monoclinic HfO<sub>2</sub> [P2<sub>1</sub>/c], Nb-for-Hf substitution next to a La-for-Hf substitution (Nb<sub>Hf</sub>–La<sub>Hf</sub>), charge 0, atom: O with 1 Nb at 1.87 Å, 1 Hf at 2.17 Å and 1 La at 2.32 Å, 1.9 Å from the defect by r²SCAN ΔSCF (remark: such values missed their lab check) => ΔE<sub>B</sub>(O 1s) relative to the same site in the perfect lattice 0.15 eV, O 1s XPS chemical shift vs. the mean of all oxygen sites in the defect-free crystal -0.09 eV, initial-state O 1s binding-energy shift with respect to the corresponding site in the pristine crystal 0.44 eV, final-state contribution to the O 1s core-level shift relative to the same site in the perfect crystal -0.29 eV
pristine (0001) facet of hexagonal-phase La<sub>2</sub>O<sub>3</sub>, surface O atom (bonded to 4 La; 0.7 Å below the adsorbate-free surface's top heavy atom) beside intact adsorbed acetylacetone (enol), areal coverage of 0.83 per square nanometer by PBEsol ΔSCF on r²SCAN+rVV10 geometries (remark: its lab check passed, but had no case like this; the substrate's O line converged slowly; at best metastable, as a reacted form is lower; a little less sure, as it converged slowly) => O 1s core-level shift with respect to the substrate line -0.11 eV